Computed values

Compound & Space group & Case & Functional & Remark & Result & measured \\
\hline
Rb₂K₂BeAsP & No. 160 & -3% uniaxial strain parallel to [112̄0] & r2SCAN & - & c 26.60 Å; crystal density 2.473 g/cm³; average nearest-neighbour interatomic distance 2.815 Å; minimum first-shell coordination distance d_min of P 1.978 Å; maximum distance from P to its first-shell neighbors 1.978 Å; ⟨ε⊥⟩ 0.757 % & - \\
NOIF4 & I4cm & at 3 GPa & HSE06+D3 & doubtful: two programs disagree under rVV10 & c 10.66 Å & - \\
HgBeC4N4S4 & I-4 & - & r2SCAN & doubtful: two programs disagree under PBEsol & c 4.808 Å & - \\
MgSnN₂ & No. 122 & -2% uniaxial strain parallel to [100] & r2SCAN & - & c 9.649 Å; crystal density 5.119 g/cm³; average nearest-neighbour interatomic distance 2.077 Å; minimum first-shell coordination distance d_min of N 2.074 Å; maximum distance from N to its first-shell neighbors 2.088 Å; ⟨ε⊥⟩ 0.768 % & - \\
Cu₂AuSbSe₄ & No. 121 & - & r2SCAN & doubtful: two programs disagree under PBEsol & c 11.38 Å & - \\
Sr₃CuAg₂As₃ & No. 155 & biaxial ε∥ = -3%, (101̄0) plane & r2SCAN & - & c 12.71 Å; crystal density 6.073 g/cm³; average nearest-neighbour interatomic distance 2.695 Å; minimum first-shell coordination distance d_min of As 2.367 Å; maximum distance from As to its first-shell neighbors 2.603 Å; εzz (z normal to the (101̄0) plane) 1.584 % & - \\
tetragonal CHN & I4mm & - & HSE06+D3 & - & c 4.251 Å; crystal density 1.078 g/cm³; average nearest-neighbour interatomic distance 1.105 Å; minimum first-shell coordination distance d_min of C 1.083 Å; maximum distance from C to its first-shell neighbors 1.149 Å & c = 4.34 Å (tetragonal, 193 K) \\
RbK₂LaCl₆ & No. 146 & +1.5% uniaxial strain parallel to [0001] & r2SCAN & doubtful: two programs disagree under PBEsol & c 20.66 Å & - \\